Simulation summary

Compound & Space group & System & Theory & Remark & Result \\
\hline
ClFeO3Sr2 & No. 129 & antiferromagnetic order between adjacent (100) planes & r²SCAN & doubtful & density of states within about 0.4 eV of the Fermi level 0.109 states/eV per atom \\
O6PbSrZr2 & No. 123 & - & GGA-PBE & doubtful & electron effective mass 0.84 m_e \\